{"compound": "cubic TiIr₃(110) on cubic FeCo(110)", "method": "r²SCAN+rVV10", "work of separation W_sep [J/m^2]": 5.12, "shortest film–substrate distance [Å]": 2.44, "contact potential V_c [eV]": -0.27}
{"compound": "P-1 HfZrO4(101) [baddeleyite (-101)] on C2/m MgV2O6(001)", "method": "r²SCAN+rVV10", "work of separation W_sep [J/m^2]": 1.43, "shortest film–substrate distance [Å]": 1.86, "potential step due to the interface dipole [eV]": -0.19}
{"compound": "Pnma GeS(001) on R-3c TeO3(01-12)", "method": "r²SCAN+rVV10 with HSE06 band edges", "E_v(film) - E_v(substrate) [eV]": 1.87, "E_c(film) - E_c(substrate) [eV]": 0.41}
{"compound": "PbF₂(110) (fluorite type)/Ag(111) interface", "method": "r²SCAN+rVV10", "equilibrium interfacial distance d_0 [Å]": 2.79}
{"compound": "Fd-3m La2Hf2O7(110) on Pnnm PtO2(010)", "method": "r²SCAN+rVV10", "work of separation W_sep [J/m^2]": 1.19, "shortest film–substrate distance [Å]": 1.97, "potential step due to the interface dipole [eV]": -2.23}
{"compound": "hexagonal Ta₃AlC₂(0001) on rhombohedral AlF₃(0001)", "method": "r²SCAN+rVV10", "remark": "this method failed a lab check: work of separation", "work of separation W_sep [J/m^2]": 2.05}
{"compound": "cubic VN(100) on cubic Cu₃NbSe₄(100)", "method": "r²SCAN+rVV10", "shortest film–substrate distance [Å]": 1.89}
{"compound": "W₂B/Si(111)", "method": "DFT-r2SCAN", "interfacial energy per unit area (γ_int) [J/m^2]": 1.64}
{"compound": "cubic TbNiSb(110) deposited on tetragonal ZnSiAs₂(110)", "method": "r²SCAN+rVV10 with HSE06 band edges", "remark": "4f levels left out", "E_v(film) - E_v(substrate) [eV]": 0.30, "E_c(film) - E_c(substrate) [eV]": -0.95}
{"compound": "hexagonal MoS₂(0001) deposited on trigonal B₂O₃(01-11)", "method": "r²SCAN+rVV10 with HSE06 band edges", "E_v(film) - E_v(substrate) [eV]": 4.02, "E_c(film) - E_c(substrate) [eV]": -3.05}
{"compound": "P-6m2 TaN(10-11) on Ia-3 La2O3(110)", "method": "r²SCAN+rVV10 with HSE06 band edges", "remark": "this method failed a lab check: a barrier's change between two metals on one substrate", "n-type Schottky barrier height [eV]": 0.47, "p-type Schottky barrier height [eV]": 4.44}
{"compound": "In₀.₁₂₅Ga₀.₈₇₅As₀.₁₈₇₅Sb₀.₈₁₂₅/CdTe₀.₂₅S₀.₇₅ interface on InAs(110)", "method": "HSE06 + SOC", "E_v(first layer) - E_v(second layer) [eV]": 1.276, "calculated band gap E_g of the first layer [eV]": 0.394, "calculated band gap E_g of the second layer [eV]": 1.378}
{"compound": "orthorhombic Bi₂S₃(100) on perovskite GdGaO₃(001)", "method": "r²SCAN+rVV10", "work of separation W_sep [J/m^2]": 0.82, "shortest film–substrate distance [Å]": 2.44, "potential step due to the interface dipole [eV]": -0.07}
{"compound": "P-3m1 Ta2C(01-11) on P-4m2 Si3Ge(112) [diamond structure (110)]", "method": "r²SCAN+rVV10", "shortest film–substrate distance [Å]": 2.47, "potential step due to the interface dipole [eV]": -0.32}
{"compound": "YAlO₃(100) (orthorhombic perovskite type)/NiAl(110) interface", "method": "r²SCAN+rVV10", "remark": "this method failed a lab check: a work of adhesion's change between two substrates", "work of separation W_sep [J/m^2]": 1.47, "work of adhesion (capped at twice the metal surface energy) [J/m^2]": 1.47, "Young's contact angle [degrees]": 105}
{"compound": "trigonal Co₂AlSi₂(11-20) contact on SiO₂(001) [P4₁2₁2]", "method": "r²SCAN+rVV10 with HSE06 band edges", "remark": "this method failed a lab check: a barrier's change between two metals on one substrate", "n-type Schottky barrier height [eV]": 3.55, "p-type Schottky barrier height [eV]": 4.01}
{"compound": "P-3m1 ZrTe2(0001) on Pnma SrCO3(001)", "method": "r²SCAN+rVV10", "remark": "this method failed a lab check: work of separation", "work of separation W_sep [J/m^2]": 0.26}
{"compound": "V₂C(111) (ζ-Fe2N type)/CuAu(101) interface", "method": "r²SCAN+rVV10", "work of separation W_sep [J/m^2]": 2.80, "work of adhesion (capped at twice the metal surface energy) [J/m^2]": 2.80, "Young's contact angle [degrees]": 7, "equilibrium interfacial distance d_0 [Å]": 1.66}
{"compound": "rhombohedral As(0001) contact on corundum-type Mg₄Nb₂O₉(0001)", "method": "r²SCAN+rVV10 with HSE06 band edges", "remark": "this method failed a lab check: a barrier's change between two metals on one substrate", "n-type Schottky barrier height [eV]": 3.05, "p-type Schottky barrier height [eV]": 2.20}
{"compound": "cubic AlAs(110) deposited on half-Heusler LiZnN(110)", "method": "r²SCAN+rVV10 with HSE06 band edges", "E_v(film) - E_v(substrate) [eV]": 0.33, "E_c(film) - E_c(substrate) [eV]": 0.41}
{"compound": "vertical GeSe/Sb₂Te₂Se heterostructure of monolayers", "method": "r²SCAN+rVV10 with HSE06 band edges", "remark": "this method failed a lab check: barrier for holes", "E_v(bottom layer) - E_v(top layer) [eV]": -0.206}
{"compound": "LiTaO₃(10−10) (lithium niobate type)/Cu₃Au(111) interface", "method": "r²SCAN+rVV10", "remark": "this method failed a lab check: a work of adhesion's change between two substrates", "work of separation W_sep [J/m^2]": 0.83, "work of adhesion (capped at twice the metal surface energy) [J/m^2]": 0.83, "Young's contact angle [degrees]": 119}
{"compound": "rhombohedral MnTiO₃(0001) on monoclinic ZnSiO₃(100)", "method": "r²SCAN+rVV10", "shortest film–substrate distance [Å]": 2.02}
{"compound": "Zr5Si3 on Ga2AsSb(001)", "method": "DFT-r2SCAN", "interfacial energy per unit area (γ_int) [J/m^2]": 0.11}
{"compound": "In substituting for Ge or Si at the C49-TiSi₂(010)/Si₀.₅Ge₀.₅(001) interface", "system": "impurity sheet density 1.62×10¹⁴ cm⁻²", "method": "DFT-r2SCAN", "remark": "a nearly equal site gives another shift; an idealized interface; this method failed its lab check", "substitutional site energy on the Si site in the first atomic layer of C49-TiSi₂, relative to the main interface site [eV]": 0.01, "impurity energy on the silicon sublattice deep inside C49-TiSi₂, measured from the main interface site [eV]": 1.34}
{"compound": "Pnma GeSe(001) on Fd-3m La2Zr2O7(110)", "method": "r²SCAN+rVV10 with HSE06 band edges", "E_v(film) - E_v(substrate) [eV]": 3.25, "E_c(film) - E_c(substrate) [eV]": -0.96}
{"compound": "tetragonal AlGaAs₂(112) [zincblende (110)] deposited on tetragonal Ga₂AsP(112) [zincblende (110)], lattice match 3", "method": "r²SCAN+rVV10", "remark": "not checked against measurements", "E_v(film) - E_v(substrate) [eV]": -0.05, "E_c(film) - E_c(substrate) [eV]": -0.07}
{"compound": "P63/mmc Os(10-10) on I4/mmm Ba2SnO4(001)", "method": "r²SCAN+rVV10", "remark": "this method failed a lab check: work of separation", "work of separation W_sep [J/m^2]": 1.52}
{"compound": "WP₂/β-Ga₂O₃(001)", "method": "DFT-r2SCAN", "interfacial energy per unit area (γ_int) [J/m^2]": 1.69}
{"compound": "a-B₂Si₂O₇ gate dielectric on SiGe", "method": "DFT-r2SCAN", "remark": "a learned potential made the glass; this method failed its lab check", "density of the dielectric [g/cm3]": 1.890, "insulator's high-frequency relative permittivity ε_∞": 2.024}
{"compound": "orthorhombic Pd₇Se₄(010) contact on TiO₂(101) [I4₁/amd]", "method": "r²SCAN+rVV10 with HSE06 band edges", "remark": "this method failed a lab check: a barrier's change between two metals on one substrate", "n-type Schottky barrier height [eV]": 0.24, "p-type Schottky barrier height [eV]": 3.35}
{"compound": "In₀.₆₂₅Ga₀.₃₇₅As₀.₆₈₇₅P₀.₃₁₂₅/Al₀.₅In₀.₅As interface on InP(001)", "method": "HSE06 + SOC", "E_c(second layer) - E_c(first layer) [eV]": 0.437, "E_v(first layer) - E_v(second layer) [eV]": 0.182, "calculated band gap E_g of the first layer [eV]": 0.810, "calculated band gap E_g of the second layer [eV]": 1.429}